First-principles data

| Compound | Case | Theory | Remark | Result |
|---|---|---|---|---|
| HF-adsorbed β-Si₃N₄(101̄0) (3.0 molecules/nm², initially bare) | A = 1.32 nm² per surface cell | r2SCAN+rVV10 | a rebuilt layer, which a real surface needn't reach | mean QTAIM (Bader) atomic charge in the starting surface, surface Si subsequently bonded to 1 added F 3.11 e; average Bader charge on surface Si atoms with 1 added F, after surface modification 3.27 e; mean Si–N back-bond length before modification, for back bonds that stay intact, surface Si bonded to 1 of the added F 1.666 Å; mean Si–N back-bond length after modification, intact back bonds of surface Si bonded to 1 added F 1.718 Å |
| Al(CH₂CHCH₂)I(a) → AlI(a) + CH₂CHCH₂(a), IrAl(110), Al/Ir termination | - | rev-vdW-DF2 | this method puts whole depositions too far uphill | ΔE_rxn (species adsorbed separately) -0.44 eV |
| the gas-phase dissociation AsH2(OMe) → AsH2 + OCH3 | - | PBE0-D3(BJ)//ωB97X-D3(BJ) | not checked against measurements | bond dissociation energy at 0 K 2.66 eV |
| the reaction CH2C(O)CHCHCHCH* + O* → CH2C(O)CHCCHCH* + OH* on Rh(111) | - | r2SCAN+rVV10//rev-vdW-DF2 | the same calculation in rev-vdW-DF2 missed its lab check; the slab's lower magnetic state isn't used | ΔE‡ from the separately adsorbed reactants 1.56 eV |